DFT results

crystal  space group  functional  lowest zone-center optical phonon frequency (negative if imaginary) [cm⁻¹]
Y$_4$SeS$_4$  C2/m  PET-MAD-S 1.6 (machine-learned potential)  81.92
GaAu$_2$NiSc$_4$  R-3m  HSE  -44.29
Fe2Co5Ni5  C2/m  GGA-PBEsol  158.8
Cd$_2$GeSiAs$_4$  I-42m  PET-MAD-S 1.6 (machine-learned potential)  60.72
In$_2$Zn$_5$Se$_8$  I-4m2  SevenNet-0 (machine-learned potential)  44.13
Ag$_4$CuCo$_3$  P4/mmm  SevenNet-0 (machine-learned potential)  36.14
Pd$_7$Ta$_6$  R-3m  EAM (force field)  46.55
Pd$_4$BaO$_8$  R-3m  SevenNet-l3i5 (machine-learned potential)  60.34